Simulation summary

Calculations on wurtzite Al0.67Sc0.33N with Hf on 8.33% of the cation sites and C on 8.33% of the anion sites (stress-free, one quasi-random Al28Sc16Hf4C4N44 cell) with DFT-LDA (remark: not checked against measurements) yield a cell parameter a of 3.329 angstrom and a lattice parameter c of 4.811 angstrom.
With HSE06 on r2SCAN geometries, we obtain for an O atom (bonded to 1 Ga and 2 Zn; 2.95 Å from the defect) at an O vacancy with one H 3.1 Å away (charge -1; as H on metal; the missing O was bonded to 2 Ga and 1 Zn; the metals nearest to the vacant site are In at 1.8 Å, Zn at 2.1 Å, Ga at 2.7 Å, In at 3.0 Å and Ga at 3.1 Å) in amorphous In-Ga-Zn oxide (In:Ga:Zn = 1:1:2) (remark: such values missed their lab check; a learned potential made the glass; it may ionize in a larger cell; metals trap two of the electrons, and in HSE06 such forms are almost never as stable as charge +1) a C_Q (e²qQ/h) of ¹⁷O of 6.06 MHz.
With LAK on r2SCAN geometries, we obtain for an O atom (bonded to 2 In and 2 Ga; 2.64 Å from the defect) at an O vacancy (charge +2; the missing O was bonded to 2 In and 2 Ga; nearest metals Ga at 2.2 Å, Ga at 2.3 Å, In at 2.3 Å, In at 2.4 Å and Ga at 3.6 Å) in amorphous InGaO_x (In/Ga = 3/1) (remark: such values missed their lab check; a learned potential made the glass) a C_Q (e²qQ/h) of ¹⁷O of 1.10 MHz.
With r2SCAN+rVV10 on r2SCAN geometries, we obtain for the recoil ejection of F from the surface of clean amorphous InGaZnO4 after addition of HF at 1.7 nm⁻² (kick along the outward normal to the F atom, which has 1 F-Ga bond to the surface and lies 0.36 Å below the highest atom, 1.16 nm² cell at 0 K) (remark: not checked against measurements; a learned potential made the glass) a single-point removal energy of neutral F with no geometry optimization of 5.68 eV.
Calculations on a substitutional Sb impurity at the N site in WN in Pm-3m (rich limits set by the pure elements or spontaneous vacancies, ignoring other compounds) with PBEsol on r2SCAN geometries (remark: not checked against measurements) yield a Sb impurity formation energy in the W-rich limit, referenced to bulk Sb of 6.19 eV and a Sb impurity formation energy in the N-rich limit, referenced to bulk Sb of 7.28 eV.
Calculations on the Mg-Si pair (Mg_In–Si_In) in InP (charge 0, Cs symmetry, local vibrational mode: the highest of 12 found about its light atoms, mainly a stretch of P-Si) with r2SCAN meta-GGA (remark: further local modes may be missing) yield a mode kinetic energy fraction on the defect Si of 0.60, a fraction of the mode's kinetic energy on a P atom 2.28 Å from the defect's Si atom of 0.28, a fraction of the mode's kinetic energy on a P atom 2.31 Å from the defect's Si atom of 0.07 and a vibration angle of the defect's Si atom from a ⟨111⟩ direction of 13 degrees.
With ωB97X-D3(BJ), we obtain for gaseous Ge(MeCp)2⁺ (doublet, rearranged, cation of: bis(methylcyclopentadienyl)germanium) a Ge Hirshfeld charge of 0.40 e and an integrated spin density on the Ge atom (Hirshfeld partitioning) of 0.02.
Calculations on the reaction O-H* + WF6 → O-WF5* + HF (first ligand exchange) on hydroxylated hexagonal La2O3(0001), with 10.0 OH per nm² (1.20 nm² cell) with HSE06-D3(BJ)//r2SCAN+rVV10 (remark: r2SCAN+rVV10 missed its lab check on barriers; a higher saddle may lie on the way; a more strongly bound state lies off this path; other bonds change too) yield an energy barrier measured from the adsorbed state of 1.07 eV.
With transition-state theory with Eckart tunneling on CCSD(T)//ωB97X-D3(BJ), we obtain for the protolytic elimination of HCl from SnCl3F + HF to form SnCl2F2 in the gas phase (remark: the same calculation in ωB97M-V missed its lab check on rates; its basis overbinds saddles with such heavy atoms, so the barrier is probably too low) a log10 k_HPL at 100 °C (k in cm³/molecule/s) of -22.1, a log10 k_HPL at 200 °C (k in cm³/molecule/s) of -20.2, a log10 k_HPL at 300 °C (k in cm³/molecule/s) of -19.0 and a log10 k_HPL at 400 °C (k in cm³/molecule/s) of -18.1.
With rev-vdW-DF2, we obtain for gaseous BiF5 (from the crystal with space group I4/m, 1 formula unit per primitive cell) (remark: the crystal's bond lengths may be wrong, to judge by measurements) a dipole moment μ of 0.00 D and a lowest harmonic vibrational wavenumber of 68 cm⁻¹.
Calculations on the Al2O3 analogue of monolayer α-In2Se3 (uniform polarization reversal at fixed lattice, starting with the fourfold metal below and sixfold above, s is the path length over all atoms) with r2SCAN+rVV10 (remark: not checked against measurements) yield a relative energy at s = 0.26 Å of 16.3 meV per 5-atom cell, a relative energy at s = 0.55 Å of 52.1 meV per 5-atom cell, a relative energy at s = 0.83 Å of 86.1 meV per 5-atom cell, a relative energy at s = 1.04 Å of 96.1 meV per 5-atom cell, a relative energy at s = 1.38 Å of 75.1 meV per 5-atom cell and a relative energy at s = 1.66 Å of 40.1 meV per 5-atom cell.
Calculations on SiH2Cl2 adsorbed on Si-terminated CoSi2(111) precovered with 2.7 Me-amd per nm² (1.49 nm² cell, Me-amd: N,N'-dimethylacetamidinate) with optB88-vdW//rev-vdW-DF2 (remark: the same calculation in rev-vdW-DF2 missed its lab check on clean surfaces; the layer has a lower arrangement that the search missed; the clean surface's cell may differ in width) yield an adsorption energy difference from the bare surface (positive if weaker) of -0.58 eV.